r²SCAN+rVV10 with HSE06 band edges gives Pt (110) (Fm$\bar{3}$m)/SiGe (110) (F$\bar{4}$3m) (remark: this method failed a lab check: a barrier's change between two metals on one substrate) an n-type Schottky barrier height of 1.01 eV and a p-type Schottky barrier height of -0.00641 eV.

r²SCAN+rVV10 with HSE06 band edges gives TiAl$_{3}$ (101) (I4/mmm)/SnO$_{2}$ (101) (P4$_{2}$/mnm) (remark: this method failed a lab check: a barrier's change between two metals on one substrate) an n-type Schottky barrier height of -0.241 eV and a p-type Schottky barrier height of 3.09 eV.

r²SCAN+rVV10 with HSE06 band edges gives YH$_{2}$ (111) (Fm$\bar{3}$m)/Ge (111) (Fd$\bar{3}$m) (remark: this method failed a lab check: a barrier's change between two metals on one substrate) an n-type Schottky barrier height of 0.735 eV and a p-type Schottky barrier height of -0.0642 eV.

r²SCAN+rVV10 with HSE06 band edges predicts that Cmcm SrSn(010) on C2/m HgCdO2(11-1) (remark: this method failed a lab check: a barrier's change between two metals on one substrate) has an n-type Schottky barrier height of -0.299 eV and a p-type Schottky barrier height of 2.15 eV.

r²SCAN+rVV10 with HSE06 band edges gives Ta$_{2}$C (10$\bar{1}$0) (P$\bar{3}$m1)/SrS (100) (Fm$\bar{3}$m), coincidence cell 2 (remark: this method failed a lab check: a barrier's change between two metals on one substrate) an n-type Schottky barrier height of 0.249 eV and a p-type Schottky barrier height of 3.17 eV.

r²SCAN+rVV10 with HSE06 band edges gives LuS (100) (Fm$\bar{3}$m)/AlGaN$_{2}$ (100) (Pmc2$_{1}$) [wurtzite (11-20)] (remark: this method failed a lab check: a barrier's change between two metals on one substrate) an n-type Schottky barrier height of 0.533 eV and a p-type Schottky barrier height of 3.86 eV.

r²SCAN with HSE06 band edges gives CoGa on In2AsP(001) (remark: this method failed a lab check: a barrier's change between two contacts on one III–V crystal; this method failed a lab check: a barrier's change between two nitrides or other such compounds on Si or Ge) an n-type Schottky barrier height of 0.0578 eV and a p-type Schottky barrier height of 0.693 eV.

r²SCAN+rVV10 with HSE06 band edges predicts that a Ru (0001)/Y$_{2}$Si$_{2}$O$_{7}$ (110) stack has an n-type Schottky barrier height of 2.56 eV.

r²SCAN+rVV10 with HSE06 band edges gives VH$_{2}$ (111) (Fm$\bar{3}$m)/BaTe (100) (Fm$\bar{3}$m) (remark: this method failed a lab check: a barrier's change between two metals on one substrate) an n-type Schottky barrier height of 0.883 eV and a p-type Schottky barrier height of 1.16 eV.

r²SCAN+rVV10 with HSE06 band edges gives the TaS$_{2}$–1L MoSSe (S side down) interface (remark: this method failed a lab check: a barrier's change between two contacts, against spectra) an n-type Schottky barrier height of 1.51 eV and a p-type Schottky barrier height of 0.433 eV.

r²SCAN+rVV10 with HSE06 band edges predicts that Fe (110) (Im$\bar{3}$m)/HfO$_{2}$ (10$\bar{1}$) (P2$_{1}$/c) (remark: this method failed a lab check: a barrier's change between two metals on one substrate) has an n-type Schottky barrier height of 1.90 eV and a p-type Schottky barrier height of 3.77 eV.

r²SCAN+rVV10 with HSE06 band edges predicts that SrSn (010) (Cmcm)/SrO (100) (Fm$\bar{3}$m) (remark: this method failed a lab check: a barrier's change between two metals on one substrate) has an n-type Schottky barrier height of 0.807 eV and a p-type Schottky barrier height of 3.97 eV.

r²SCAN+rVV10 with HSE06 band edges gives Nb$_{3}$Pt (100) (Pm$\bar{3}$n)/MgSiN$_{2}$ (010) (Pna2$_{1}$) (remark: this method failed a lab check: a barrier's change between two metals on one substrate) an n-type Schottky barrier height of 2.58 eV and a p-type Schottky barrier height of 3.00 eV.

r²SCAN+rVV10 with HSE06 band edges gives TaB$_{2}$ (10$\bar{1}$2) (P6/mmm)/Lu$_{2}$Si$_{2}$O$_{7}$ (110) (C2/m) (remark: this method failed a lab check: a barrier's change between two metals on one substrate) an n-type Schottky barrier height of 1.93 eV and a p-type Schottky barrier height of 4.79 eV.

r²SCAN+rVV10 with HSE06 band edges predicts that Pmmn Cu3Sn(100) on Fm-3m Li2Te(111) (remark: this method failed a lab check: a barrier's change between two metals on one substrate) has an n-type Schottky barrier height of 1.94 eV and a p-type Schottky barrier height of 0.984 eV.

r²SCAN+rVV10 with HSE06 band edges predicts that a La (001)/LiYF$_{4}$ (112) stack has an n-type Schottky barrier height of 2.53 eV.

r²SCAN+rVV10 with HSE06 band edges predicts that Pt$_{2}$Si (100) (I4/mmm)/CaZrO$_{3}$ (010) (Pnma), coincidence cell 4 (remark: this method failed a lab check: a barrier's change between two metals on one substrate) has an n-type Schottky barrier height of 2.54 eV and a p-type Schottky barrier height of 3.09 eV.

r²SCAN+rVV10 with HSE06 band edges gives Fm-3m Au(111) on R-3m B6As(0001) (remark: this method failed a lab check: a barrier's change between two metals on one substrate) an n-type Schottky barrier height of 1.68 eV and a p-type Schottky barrier height of 1.71 eV.

r²SCAN+rVV10 with HSE06 band edges predicts that P63/mmc Ru(0001) on R-3c LaAlO3(0001) (remark: this method failed a lab check: a barrier's change between two metals on one substrate) has an n-type Schottky barrier height of 1.65 eV and a p-type Schottky barrier height of 3.59 eV.

r²SCAN+rVV10 with HSE06 band edges gives Pd$_{4}$Se (110) (P$\bar{4}$2$_{1}$c)/CaS (100) (Fm$\bar{3}$m) (remark: this method failed a lab check: a barrier's change between two metals on one substrate) an n-type Schottky barrier height of 1.48 eV and a p-type Schottky barrier height of 1.91 eV.

r²SCAN+rVV10 with HSE06 band edges gives TiN (100) (Fm$\bar{3}$m)/PrOBr (001) (P4/nmm) (remark: this method failed a lab check: a barrier's change between two metals on one substrate; 4f levels left out) an n-type Schottky barrier height of 0.638 eV and a p-type Schottky barrier height of 4.74 eV.

r²SCAN+rVV10 with HSE06 band edges gives PtSe$_{2}$ (0001) (P$\bar{3}$m1)/AlN (10$\bar{1}$0) (P6$_{3}$mc) (remark: this method failed a lab check: a barrier's change between two metals on one substrate) an n-type Schottky barrier height of 3.73 eV and a p-type Schottky barrier height of 1.92 eV.

r²SCAN+rVV10 with HSE06 band edges gives P63/mmc Ti2AlC(0001) on F-43m GaAs(111)B (remark: this method failed a lab check: a barrier's change between two metals on one substrate) an n-type Schottky barrier height of 0.772 eV and a p-type Schottky barrier height of 0.533 eV.

r²SCAN+rVV10 with HSE06 band edges gives Pt (100) (Fm$\bar{3}$m)/RbHgF$_{3}$ (100) (Pm$\bar{3}$m) (remark: this method failed a lab check: a barrier's change between two metals on one substrate) an n-type Schottky barrier height of 0.848 eV and a p-type Schottky barrier height of 1.38 eV.